{"compound": "IrNi6Ag", "space_group": "P4/mmm", "method": "r2SCAN", "remark": "doubtful", "magnetic moment [μB/atom]": 0.69}
{"compound": "Rb2VF2Cl4", "space_group": "C2/m", "method": "LDA+U", "remark": "doubtful", "electron effective mass [m_e]": 7.37}
{"compound": "YZrZn2(110) surface", "space_group": "Fm-3m", "system": "9.6 Å thin film", "method": "BEEF-vdW", "calculated band gap [eV]": 0.00}
{"compound": "IrRh2Zn", "space_group": "I4/mmm", "method": "PET-OMAD-S (machine-learned potential)", "lowest optical phonon at the zone centre (negative if imaginary) [cm⁻¹]": 160.2}